Task: estimate the rev-vdW-DF2//r2SCAN+rVV10 result for 1,2,4-triazole adsorbed on amorphous Al2O3 with 7.2 OH per nm² (not dissociated, surface concentration 0.90E14 cm-2) (remark: not checked against measurements; one small patch, and a learned potential made the glass; the surface is metastable, as it has a lower form).
Answer: adsorption energy E_ads (negative = exothermic) -1.44 eV

Q: What does LC-ωPBE-D3(BJ)/SMD//B3LYP-D4 give for the aqueous cleavage of the Ga-O bond of Ga(OH)2(H2O)-OSi(OH)3 (a cluster model of a silicate of Ga) by water (extra explicit H2O: 3, medium: pure water, reaction: hydrolysis) (remark: this method missed its lab check; the change with temperature is unreliable; rough, as its top isn't a saddle; the metal has fewer neighbors than in many solids, so may react far more easily than its film; the metal may hold too few waters; ωB97M-V's barriers on metals are below measured ones; forms with a further bridge, which can be much lower, were left out)?
A: The lg(k/s⁻¹) per bond from Eyring theory in pure H2O at 80 °C is 8.0 and the lg(k/s⁻¹) per bond from Eyring theory in pure H2O at 160 °C is 7.8.

Q: What does HSE06 give for interstitial H in amorphous In-Ga-Zn oxide (In:Ga:Zn = 2:1:3) (162-atom sample no. 5, Fermi level at the conduction band minimum, against ½H2) (remark: a learned potential made the glass; the activation energy is too high, to judge by measurements)?
A: The sum of the lowest formation energy and the long-range migration barrier, charge +1 is 0.14 eV.

Task: estimate the PBEsol on rescaled r2SCAN geometries result for a freestanding 0.61 nm thick membrane with (110) surface orientation, made of nickel monoaluminide (space group Pm-3m, no. 221) (thickness: 3 atomic layers, adsorbate: O (ordered, top side only), coverage: 8.6 atoms/nm²) (remark: not checked against measurements).
Answer: [E(slab + n O) − E(slab) − (n/2) E(O2)]/n without ZPE -3.56 eV